DFT-r2SCAN predicts that IrPtIn$_{2}$ (P4/mmm) has a CIELAB lightness L* of 75, a CIE 1976 a* coordinate of 0.00, a CIE b* of 0.00 and a CIE 1976 a,b chroma of 1.

DFT-HSE06 predicts that C$_{14}$H$_{14}$BrFO (P1) has a theoretical E$_{g}$ (direct) of 4.28 eV and a theoretical band-gap energy (incl. SOC) of 4.28 eV.

DFT-r2SCAN predicts that HfZr$_{2}$Pd$_{9}$ (P4/mmm) has an average atomic basin volume of hafnium from Bader analysis of 12.4 Å3, an average atomic basin volume of zirconium from Bader analysis of 12.5 Å3 and an average atomic basin volume of palladium from Bader analysis of 17.1 Å3.

DFT-r2SCAN predicts that La$_{3}$CuAu$_{2}$ (Cmmm) has a total DOS at the Fermi energy calculated with SOC of 0.73 per eV per atom.